{"formula": "PtRuP8F24", "sg": "R3m", "case": "(10-11) surface", "xc": "r²SCAN+rVV10", "surface energy γ [J m-2]": 0.13}
{"formula": "Y2Se3", "sg": "Fddd", "xc": "HSE06", "theoretical band-gap energy [eV]": 2.15}